Calculated properties

With r²SCAN+rVV10, we obtain for HfCl4 adsorbed on a full inhibitor layer of diethyl disulfide (bound by Et2S2 → 2 C2H5S*; 2.7 per nm²) on bare Cu(111) slab (1.48 nm² of surface per supercell) a minimum interatomic distance between Cl of the adsorbed molecule and Cu of the substrate surface of 2.48 Å, a shortest Hf–S distance between the molecule and an inhibitor (Hf in the molecule, S in the inhibitor) of 2.66 Å, a height of the precursor Hf atom above the topmost heavy atom of the undisturbed layer of -0.7 Å and a net molecular charge in the adsorbed state (Bader partitioning) of -0.18 e.